1. product complex (PC) for the ligand exchange GaF3(g) + SiH(CH3)3(g) → GaHF2(g) + SiF(CH3)3(g), S = 0: ωB97X-D3(BJ) Si-F distance (bond that the reaction forms) 1.69 Å, Si-F Mayer bond order (bond that the reaction forms) 0.79
2. transition structure for formation of AlH3 and SiH3F via gas-phase ligand exchange of AlH2F with SiH4, singlet PES: ωB97X-D3(BJ) Si-F distance (forming bond) 1.86 Å, Si-F Mayer bond order (forming bond) 0.53
3. the reactant complex of the gas-phase ligand exchange ZrF4 + SiH(CH3)3 → ZrHF3 + SiF(CH3)3, singlet: ωB97X-D3(BJ) Si-F distance (bond that the reaction forms) 3.21 Å, Si-F Mayer bond order (bond that the reaction forms) 0.00